DFT results

## the gas-phase reaction BiH2(OH) → BiH + H2O
PBE0-D3(BJ) results
remark: not checked against measurements; spin-orbit coupling is treated only roughly
ΔH(298 K) of reaction: -7.1 kJ/mol
entropy of reaction, ΔS_rxn (T = 298 K, P = 1 bar): 118 J/(mol K)

## Al(CH3)2Cl + HCOOH → Al(HCOO)(CH3)2 + HCl (gas-phase protonolysis)
PBE0-D3(BJ)//ωB97X-D3(BJ) results
molar reaction enthalpy ΔrH at T = 298 K: -34.3 kJ/mol

## gas-phase reaction IrCl(CO)3 → Ir(CO)3 + Cl
ωB97M-V//PBE0-D3(BJ) results
remark: not checked against measurements
enthalpy change for the reaction at 298 K: 392.3 kJ/mol

## homogeneous gas reaction in which MoCl4 oxidatively adds H2 to afford MoH2Cl4
CCSD(T)//ωB97X-D3(BJ) results
remark: the same calculation in ωB97M-V missed its lab check on transition metals' reaction enthalpies
molar reaction enthalpy ΔrH at T = 298 K: 133.8 kJ/mol

## vapor-phase abstraction reaction of TaI5 with hydrogen atoms producing TaI4 and HI
CCSD(T)//ωB97X-D3(BJ) results
remark: the same calculation in ωB97M-V missed its lab check on transition metals' reaction enthalpies; strong spin-orbit coupling is left out
molar reaction enthalpy ΔrH at T = 298 K: -112.3 kJ/mol

## the gas-phase reaction Zr(N(CH3)2)3Cp → Zr(N(CH3)2)3 + Cp
ωB97M(2)//PBE0-D3(BJ) results
remark: not checked against measurements
enthalpy change for the reaction at 298 K: 418.3 kJ/mol

## vapor-phase SiH2 insertion into a bond of HfI4 producing Hf(SiH2I)I3
ωB97M-V//ωB97X-D3(BJ) results
remark: this method missed its lab check on transition metals' reaction enthalpies; the bond is only partly broken in the product
molar reaction enthalpy ΔrH at T = 298 K: -140.8 kJ/mol
Gibbs free energy of reaction at 100 °C and 1 bar: -88.0 kJ/mol
Gibbs free energy of reaction at 200 °C and 1 bar: -73.5 kJ/mol
Gibbs free energy of reaction at 300 °C and 1 bar: -59.1 kJ/mol
Gibbs free energy of reaction at 400 °C and 1 bar: -44.9 kJ/mol

## the gas-phase oxidative addition Ru(chd)(CO)2 + H2 → RuH2(chd)(CO)2, chd: 1,3-cyclohexadiene
r²SCAN-D4//ωB97X-D3(BJ) results
remark: the same calculation in ωB97M-V missed its lab check on transition metals' reaction enthalpies; a species has a lower, rearranged form; the path may end in a higher isomer of the product
molar reaction enthalpy ΔrH at T = 298 K: -50.5 kJ/mol

## gas-phase reaction CHCCHCHCCH → CHCCHCCCH + H
rev-vdW-DF2//PBE0-D3(BJ) results
enthalpy change for the reaction at 298 K: 406.1 kJ/mol

## gas-phase reaction GaMe2(nPr) → GaHMe2 + propene
r²SCAN-D4//PBE0-D3(BJ) results
remark: not checked against measurements
ΔH(298 K) of reaction: 103.9 kJ/mol

## gas-phase reaction Mo(MeCp)(CO)2(NO) + Si(OH)(NH2)3 → Mo(OSi(NH2)3)(CO)2(NO) + MeCpH, second reactant: a molecular model of a silanol on nitride; surface modeled: silicon nitride; MeCpH: 1-methylcyclopentadiene
PW6B95-D3(BJ)//ωB97X-D3(BJ) results
remark: not checked against measurements; the new group bends back onto the metal, which a surface may not allow
molar reaction enthalpy ΔrH at T = 298 K: 81.2 kJ/mol

## exchange reaction RhCl(CO)2(g) + AlH(CH3)2(g) → RhH(CO)2(g) + Al(CH3)2Cl(g)
r²SCAN-D4//ωB97X-D3(BJ) results
remark: not checked against measurements
molar reaction enthalpy ΔrH at T = 298 K: -80.2 kJ/mol